First-principles data

## free-standing (111) slab of polar orthorhombic (Pca21) HfO2 with 4 cation layers, polarized along c, with OH⁻ and H⁺ bound to the positive and negative surfaces respectively, each at a coverage of 1 per 45 Å²
r2SCAN+rVV10 results
remark: not checked against measurements
mean bond length in cation layer 1 (counted from the polarization's positive face): 2.135 Å
mean bond length in cation layer 2 (counted from the polarization's positive face): 2.130 Å
mean bond length in cation layer 3 (counted from the polarization's positive face): 2.131 Å
mean bond length in cation layer 4 (counted from the polarization's positive face): 2.110 Å

## free-standing ZrO2 slab (parent phase: tetragonal P42/nmc, orientation: (101), cation layers: 5), indices for (a, b, c) = (3.6, 3.6, 5.2) Å, 3 H2O(ads) per 45 Å² on each side
r2SCAN+rVV10 results
remark: not checked against measurements
mean bond length in cation layer 1 (counted from the surface, mean of both faces): 2.124 Å
mean bond length in cation layer 2 (counted from the surface, mean of both faces): 2.144 Å
mean bond length in cation layer 3 (counted from the surface, mean of both faces): 2.149 Å